Computed values

LaRuIr2Ga4 in R-3m / r²SCAN / absorptive part ε<sub>2</sub> of the interband dielectric function averaged from 800 to 2500 nm 29
Ag<sub>6</sub>Au<sub>2</sub>Sb in Immm, #71 / r²SCAN / absorptive part ε<sub>2</sub> of the interband dielectric function averaged from 800 to 2500 nm 51
YSb3 in Pmm2 / r²SCAN+rVV10 / absorptive part ε<sub>2</sub> of the interband dielectric function averaged from 800 to 2500 nm 39
MnAgZn<sub>2</sub> in P4/mmm, #123 / r²SCAN / absorptive part ε<sub>2</sub> of the interband dielectric function averaged from 800 to 2500 nm 43
Sr2Rh12P7 in P-3 / r²SCAN / absorptive part ε<sub>2</sub> of the interband dielectric function averaged from 800 to 2500 nm 32
MgAg<sub>2</sub>Au in P4/mmm, #123 / r²SCAN / absorptive part ε<sub>2</sub> of the interband dielectric function averaged from 800 to 2500 nm 19
NiPd<sub>3</sub>Ga<sub>2</sub> in Ibam, #72 / r²SCAN / absorptive part ε<sub>2</sub> of the interband dielectric function averaged from 800 to 2500 nm 19
La2Sc2Pt2O in I4/mmm / r²SCAN / absorptive part ε<sub>2</sub> of the interband dielectric function averaged from 800 to 2500 nm 29
Pr<sub>2</sub>Bi in I4/mmm, #139 / r²SCAN+rVV10 / absorptive part ε<sub>2</sub> of the interband dielectric function averaged from 800 to 2500 nm 22
LaPt<sub>5</sub>Ga<sub>2</sub> in Immm, #71 / r²SCAN / absorptive part ε<sub>2</sub> of the interband dielectric function averaged from 800 to 2500 nm 33
Zr<sub>4</sub>AgZn<sub>3</sub> in P4/mmm, #123 / r²SCAN / absorptive part ε<sub>2</sub> of the interband dielectric function averaged from 800 to 2500 nm 32
Y<sub>4</sub>SnTe<sub>3</sub> in Cmmm, #65 / r²SCAN+rVV10 / absorptive part ε<sub>2</sub> of the interband dielectric function averaged from 800 to 2500 nm 4.3
Sc2Rh5GeB2 in P4/mbm / r²SCAN / absorptive part ε<sub>2</sub> of the interband dielectric function averaged from 800 to 2500 nm 33
Pd<sub>4</sub>CuAu<sub>4</sub> in I4/mmm, #139 / r²SCAN / absorptive part ε<sub>2</sub> of the interband dielectric function averaged from 800 to 2500 nm 27
Li3Tl in Fm-3m / r²SCAN / absorptive part ε<sub>2</sub> of the interband dielectric function averaged from 800 to 2500 nm 18
Sc<sub>8</sub>Ni<sub>2</sub>Ru in C2/m, #12 / r²SCAN / absorptive part ε<sub>2</sub> of the interband dielectric function averaged from 800 to 2500 nm 27